r2SCAN run on Y₂VO₅ (space group C2/c) finished: heat of formation = -3.4 eV atom⁻¹